| Crystal | System | Theory | Remark | Result |
|---|---|---|---|---|
| a 5-layer stack of H-MoTe2 in AbA BcB AbA CaC AbA stacking | sites lettered from the bottom, anions in capitals | optB86b-vdW | not checked against measurements | lattice constant (fixed at the lone layer's) 3.518 Å; electrostatic potential step (vacuum above minus below) 0.5 mV; out-of-plane 2D polarization (positive upward) 0.004 pC/m |
| SiH3SiH2 adsorbed on Si-terminated IrSi(011) (axes b < a < c) carrying 7.6 preadsorbed Si per nm² | surface cell area 1.57 nm² | rev-vdW-DF2 | - | net Bader charge on the adsorbate 0.10 e; work function change on adsorption -0.08 eV; highest harmonic wavenumber of the adsorbate 2152 cm-1 |